First-principles data

Fe5Pt3Pd2 (P4/mmm, #123) by MACE-MPA-0 (machine-learned potential) (remark: without LO-TO splitting) => highest phonon wavenumber at q = 0 (without LO–TO splitting) 234 cm^-1
HfZrCTe (P63mc, #186), Te_Hf⁰, supercell size: 32 atoms by HSE06 => N(E) within ~0.4 eV of EF 0.227 states/eV per atom
HfTaSe2Te2 (P2/m), sheet, 3 layers by optB88-vdW => N(E) within ~0.2 eV of EF 0.458 states/eV per atom
Hf2WGa2 (P4/mbm, #127), (100) surface, film thickness 10.3 Å by LDA => work function φ 4.03 eV
NbW3S6Se2 (Amm2) by rVV10 => V/N 19.6 Å3/atom
FeCo2Al3 (P4/mmm, #123), (110) surface, film thickness 6.0 Å by PET-OMat-S (machine-learned potential) => surface energy per unit area 2.07 J m-2
Sc8AsP3Se4 (R-3m) by HSE06 => N(E) within ~0.4 eV of EF 0.313 states/eV per atom, excess enthalpy over a mechanical mixture of R-3m Sc2AsSe and R-3m Sc2PSe 1.705 meV per atom
Ba2HfSe4 (I4/mmm, #139), (100) surface, film thickness 10.2 Å by HISS => conduction band minimum below the vacuum level 2.96 eV
Mn2Fe2PdPt5Ni6 (Fmm2, #42) by SOGGA11 => N(E) within ~0.4 eV of EF 0.883 states/eV per atom, degree of spin polarisation around EF -13.34 %, largest single-site spin moment (m_max) 3.441 Bohr magnetons
CuFeBr3I (P1, #1), S_Br (site 2 of 3), site fraction 1/12 by r²SCAN => energy of substitution 1.42 eV
Cu3AsTe4 (Pmn21), (010) surface, 14.3 Å film by HSE06 (remark: doubtful: it includes the strain energy of another functional's geometry) => surface energy per unit area 0.31 J m-2
Zr2NiAsP (P63/mmc, #194), (11-20) surface, film thickness 3.8 Å by GGA-PBEsol => surface energy per unit area 1.85 J m-2
Mo2Ir3Rh3 (P-6m2, #187), N_i⁰, supercell size: 24 atoms by r²SCAN+rVV10+SOC => N(E) within ~0.4 eV of EF 0.742 states/eV per atom
TaNi5 (C2/m, #12), (110) surface, film thickness 12.8 Å by r²SCAN+rVV10 => work function φ 4.88 eV
CdSe (P42/mnm, #136), (110) surface, film thickness 7.9 Å by r²SCAN => surface energy per unit area 0.32 J m-2
PdAuSn (I4mm, #107) by MACE-MPA-0 (machine-learned potential) => lowest Γ-point phonon frequency excluding acoustic modes (imaginary reported as negative) 81.34 cm^-1